Computed values

low-density amorphous InGaZnO₄ (4.75 g/cm³), O atom (bonded to 1 Ga and 2 Zn; 2.73 Å from the defect) at an O vacancy (charge 0; the missing O was bonded to 2 In and 1 Ga; nearest metals Ga at 1.4 Å, In at 1.7 Å, In at 2.3 Å, Ga at 3.3 Å and Zn at 3.8 Å) by LAK on r2SCAN geometries (remark: such values missed their lab check; a learned potential made the glass) → ¹⁷O C_Q 4.36 MHz